Computed values

Calculations on CH3CH2CHCH2 adsorbed on the Ru(10-15) surface with detailed balance with unit sticking on RPBE//rev-vdW-DF2 (remark: the same calculation in rev-vdW-DF2 missed its lab check on binding energies) yield a log10 of the rate constant for desorption in s⁻¹ at 200 °C of 8.5, a log10 of the rate constant for desorption in s⁻¹ at 300 °C of 10.1 and a log10 of the rate constant for desorption in s⁻¹ at 400 °C of 11.2.

Calculations on Al(N(CH3)2)(CH3)2 adsorbed on Mo(110) with detailed balance with unit sticking on RPBE//rev-vdW-DF2 (remark: the same calculation in rev-vdW-DF2 missed its lab check on binding energies; some starts fell apart, so it may be short-lived) yield a log10 of the rate constant for desorption in s⁻¹ at 200 °C of 10.2, a log10 of the rate constant for desorption in s⁻¹ at 300 °C of 11.8 and a log10 of the rate constant for desorption in s⁻¹ at 400 °C of 12.8.